Calculated properties

r2SCAN+rVV10 predicts that restructured C54 TiSi2(001) with 15.3 S nm⁻² adsorbed on the initially bare surface (1.57 nm² cell) (remark: a rebuilt layer, which a real surface needn't reach) has a mean Bader charge on the unmodified surface, lifted Si bonded to 4 added S of -0.59 e and a post-modification mean Bader charge, lifted surface Si bonded to 4 added S of 2.70 e.
r2SCAN+rVV10 gives fluorinated MgO(111) (13.1 nm⁻² bridging F) after adsorption of 6.6 nm⁻² HF (0.92 nm² cell) (remark: a rebuilt layer, which a real surface needn't reach) a mean Bader charge on the unmodified surface, lifted Mg bonded to 2 added F of 1.76 e, a post-modification mean Bader charge, lifted surface Mg bonded to 2 added F of 1.79 e, a mean length of the intact back bonds to F, O before the modification (lifted surface Mg bonded to 2 F of the added atoms) of 1.983 Å and a mean length of the intact back bonds to F, O after the modification (lifted surface Mg bonded to 2 F of the added atoms) of 2.045 Å.
r2SCAN+rVV10 predicts that GaN(10-10), bare before modification, with each of 2.0 N per nm² replaced by 3 Br (0.99 nm² cell) has a mean Bader charge before modification of surface Ga bonded to 1 Br of the added atoms of 1.59 e, a mean net atomic charge (Bader) after modification, surface Ga with 1 added Br neighbors of 1.61 e, a ⟨d(Ga–N)⟩ of the intact back bonds before modification for surface Ga bonded to 1 of the added Br atoms of 1.895 Å and a mean d(Ga–N) of intact back bonds, post-modification, surface Ga with 1 added Br of 1.932 Å.